Mn2Cr3O12 in P21/c by r2SCAN+U -> E_f -1.72 eV per atom
CaO2 (calcium dioxide) in I4/mmm by r2SCAN0 -> average volume per atom 11.8 Å3/atom
AgZnGaS3 in C2221 by r2SCAN -> shear modulus 26 GPa, Young modulus 69 GPa
LiHf36Sn18P17 in P-3m1 by r2SCAN -> E_f -0.82 eV per atom